Formula  Space group  Case  Functional  Result
Ti2Ni2Cu2InAl  P-4m2  -  LDA  density of states within about 0.4 eV of the Fermi level 0.525 states/eV per atom
Be12 Nb1  I4/mmm  neutral Nb antisite on the Be site (12-fold site), 52-atom cell  HSE06  density of states within about 0.4 eV of the Fermi level 0.156 states/eV per atom
Bi1 Sb1 Zn1 Zr6  P-6  -  GGA-PBEsol  density of states within about 0.4 eV of the Fermi level 0.737 states/eV per atom; energy of mixing from Zr6ZnSb2 and Zr6ZnBi2 in the P-62m structure -0.065 meV/atom
Ag1 Co1 Cu6  P4/mmm  -  GGA-PBEsol  density of states within about 0.4 eV of the Fermi level 0.709 states/eV per atom; spin polarisation near the Fermi level -54.49 %; largest spin moment on one atom 1.252 μB
Au2 Ba1 Mg2  I4/mmm  Ni-on-Au substitution, 1 in 10  OFR2  density of states within about 0.4 eV of the Fermi level 0.521 states/eV per atom
C2 Hf2 N5 Ti5  P-1  O-on-N substitution (next to 6 Ti), 1 in 10  HSE06  density of states within about 0.4 eV of the Fermi level 0.252 states/eV per atom
Co4Pt5Zn  P4/mmm  Fe substituting for Pt (site 1 of 3), 20% Fe  r2SCAN-L  density of states within about 0.4 eV of the Fermi level 0.744 states/eV per atom; spin polarisation near the Fermi level -54.77 %; net spin moment of the cell 11.43 μB; largest spin moment on one atom 2.783 μB
Ca1 Ga2 Rh3  P6/mmm  -  HISS  density of states within about 0.4 eV of the Fermi level 0.369 states/eV per atom